SCAN predicts that MgIn3 [Pm-3m] has a mean atomic volume of 23.7 Å³/atom.
GGA-PBEsol gives Hf2PtAl3 [Cmmm] a mean atomic volume of 16.9 Å³/atom.
r2SCAN+D3(BJ) gives CaNa₂S₂ [P3̄m1] a ΔE_f of -1.78 eV atom⁻¹.
GGA-PBEsol predicts that Cu₂InN [R3̄m] has an electronic DOS in a window of about ±0.2 eV centered on the Fermi energy of 0.499 states/eV per atom, an average electron speed at the Fermi level of 5.657 10⁵ m/s, a Hill-averaged shear modulus G_H of 27.93 GPa, an isotropic Young's modulus in the Voigt–Reuss–Hill (VRH) scheme of 76.98 GPa, an elastic modulus C11 of 145.1 GPa and an elastic modulus C12 of 90.04 GPa.
GGA-PBEsol predicts that Cu₂S₄SiSr [I4̄2m] (+3.6% biaxial strain parallel to (001), zero out-of-plane strain) has a total energy per atom referenced to zero strain of 27.14 meV per atom and a half-trace of the in-plane stress tensor (compression negative) of 5.737 GPa.
GGA-PBEsol predicts that HfN₃TiZr [P6̄m2] has a bulk elastic modulus of 273 GPa.
LDA gives InNSr [P4/nmm] a bulk elastic modulus of 74 GPa.
MACE-MPA-0 (machine-learned potential) predicts that CaO₄Sn₃ [P6̄2c] (remark: without LO-TO splitting) has an ω_max(Γ) of 571 cm-1.
GGA-PBEsol predicts that Te2SeSO8 [Cm] (+3% biaxial strain in the (010) plane) has a mean atomic volume of 16.1 Å³/atom.
HSE predicts that GaLaTe₂ [Pmc2₁] has a theoretical density of 6.560 g cm⁻³, a mean NN distance of 2.882 angstrom, a unit-cell parameter a of 4.462 angstrom, a unit-cell parameter b of 6.259 angstrom, a unit-cell parameter c of 8.407 angstrom and a mean nearest-neighbor distance d_NN(Te) of 2.793 angstrom.
HSE predicts that 4H-Ge (-1.6% uniaxial deformation along [112̄0]) has a lowest optical phonon frequency at Γ (imaginary shown as negative) of 52.01 cm-1.
PET-OMAD-S (machine-learned potential) predicts that HgPbS₂ [P3̄m1] has a lowest optical phonon frequency at Γ (imaginary shown as negative) of 37.52 cm-1.